DFT results

Cl4 Cu1 Li3(11-20) slab (#160), d_slab = 9.5 Å by HLE16 => ionization energy 7.00 eV
La6 N1 O1 Sn2 (#225), As substitutional on N (As_N), site fraction 1/4 by GGA-PBEsol (remark: doubtful) => substitutional energy 2.79 eV
RaGa2Br6, neutral Ra vacancy in a sheet, 36-atom cell by r²SCAN => ionization energy 6.39 eV
Hg7 Se2 Te5 (#8), neutral vacant Se site (Va_Se) (site 1 of 2), 42-atom cell, μi = μi(pure element) by HSE (remark: doubtful: it includes the strain energy of another functional's geometry) => formation enthalpy 1.52 eV
hcp rubidium, neutral monovacancy (Va_Rb), 36-atom simulation cell by r²SCAN => average outward relaxation of the first-neighbor shell around the defect -0.052 angstrom, maximum host-atom displacement 0.055 angstrom
β-TaNO (P21/c), Y substituting for Ta, 1 in 8 by DFT-LDA => calculated maximum bandgap in the neighbourhood of the Fermi energy 1.441 eV, calculated HOMO-LUMO gap 1.441 eV; vs lab value: undoped TaNO (P21/c): band gap 2.5 eV (approximate value)
Ge11 Sn1 (#8), In substitutional on Sn (In_Sn), site fraction 1/4 by r²SCAN => electronic density of states near the Fermi level (within about 0.4 eV) 0.097 states/eV per atom
As3 Ge3 La10 (#189), Si substitutional on Ge (Si_Ge), site fraction 1/6 by SOGGA => electronic density of states near the Fermi level (within about 0.4 eV) 1.021 states/eV per atom
Cd1 Mg2 Se4 Zn1(010) slab (#8), d_slab = 4.2 Å by HSE => CBM depth below vacuum 3.13 eV
I6 Mn1 Rb2 (#225) by PET-OMat-S (machine-learned potential) (remark: without LO-TO splitting) => highest optical phonon frequency at Γ 201 cm^-1
Mg1 Se2 Zn1 (#33) by GGA-PBEsol => CBM effective mass 0.15 m_e
Cd1 Mg1 Te10 Zn8 (#1), neutral vacant Te site (Va_Te) (site 9 of 10), 40-atom cell, μi = μi(pure element) by HSE (remark: doubtful: it includes the strain energy of another functional's geometry) => formation enthalpy 3.27 eV
niobium dicarbide (#194) by HISS => electronic density of states near the Fermi level (within about 0.4 eV) 0.262 states/eV per atom
Ga5 Ni1 Pd1 Sr1(010) slab (#44), d_slab = 10.7 Å by HSE12s => calculated VBM–CBM gap 0.00 eV
Y2Sc4AsS5 (P1) by HISS => electronic density of states near the Fermi level (within about 0.4 eV) 0.368 states/eV per atom, mixing energy relative to Sc6AsS5 and Y6AsS5 in the C2/m structure 22.90 meV atom⁻¹
chromium monosilicide (#129) by PET-OMat-S (machine-learned potential) => formation energy from the elements -0.29 eV atom⁻¹; vs lab value: CrSi (P213): formation enthalpy -53.3 kJ/mol (298 K, Knudsen effusion mass spectrometry)
Co5 Fe1(110) slab (#123), d_slab = 10.4 Å by HSE => calculated VBM–CBM gap 0.00 eV
Cu4 Y3 Zn2(110) slab (#12), d_slab = 15.5 Å by HISS (remark: doubtful: it includes the strain energy of another functional's geometry) => γ_surf 1.20 J/m2
Al4 Co3 Ir1 (#47) by PET-OMat-S (machine-learned potential) => bulk modulus B0 186 GPa
Mo2 Nb1 Re1 S8 (#25), Se substitutional on S (Se_S) (next to 1 Mo and 2 Re), site fraction 1/16 by r²SCAN (remark: doubtful: the cells may differ in a second way, such as a distortion that only some of them made, so their differences needn't come from the stated change) => electronic density of states near the Fermi level (within about 0.4 eV) 0.343 states/eV per atom
Co5Ni4Ag3 (Cm) by r²SCAN (remark: doubtful: it relaxed to a cell whose proportions differ from the given one's by over 8%) => mean atomic volume 12.6 A^3/atom
Cu2 Ge1 O3(010) slab (#9), d_slab = 10.6 Å by HSE => γ_surf 0.86 J/m2
Mo1 O4 P1 (#63), neutral Mo self-interstitial (Mo_i), 48-atom simulation cell by GGA-PBEsol (remark: not the ground state; doubtful: the cell isn't fully relaxed) => total magnetization of the cell 17.88 μB, maximum local spin moment 1.862 μB
selenium dioxide (#26), Bi substitutional on Se (Bi_Se) (site 2 of 2), site fraction 1/8 by r2SCAN+D3(BJ) (remark: doubtful: it includes the strain energy of another functional's geometry) => substitutional energy -0.20 eV
Fe5GaP (P4/mmm), Mn substituting for Fe (12-fold site), 1 in 20 by GGA-PBEsol => electronic density of states near the Fermi level (within about 0.4 eV) 0.822 states/eV per atom, spin polarization P close to the Fermi level -54.97 %, total magnetization of the cell 40.53 μB, maximum local spin moment 2.652 μB
Ba1 Ca1 O6 Ti2 (#99) by r2SCAN+rVV10 => mean atomic volume 12.1 A^3/atom
Ba1 O6 Se2 Sr1 (#148), neutral H interstitial defect (H_i), 30-atom simulation cell by HSE => maximum host-atom displacement 0.750 angstrom
B3 Ru2 (#194), Ge substitutional on Ru (Ge_Ru), site fraction 1/16 by r2SCAN+D3(BJ) => electronic density of states near the Fermi level (within about 0.4 eV) 0.238 states/eV per atom
Ba2 Ge1 Pd1 (#160) by vdW-DF3-opt1 => electronic density of states near the Fermi level (within about 0.2 eV) 0.588 states/eV per atom, Fermi-surface average of vF 3.265 10⁵ m/s
Ta3 Te4(0001) slab (#176), d_slab = 3.6 Å by HISS => electronic density of states near the Fermi level (within about 0.2 eV) 0.574 states/eV per atom
Zr6BI12 (R-3), neutral B interstitial, 38-atom cell, from the pure elements by DFT-LDA (remark: doubtful: it includes the strain energy of another functional's geometry) => formation enthalpy 1.01 eV
MgScNi (P31m), Co substituting for Ni (9-fold site), 1 in 9 by DFT-LDA => electronic density of states near the Fermi level (within about 0.4 eV) 0.840 states/eV per atom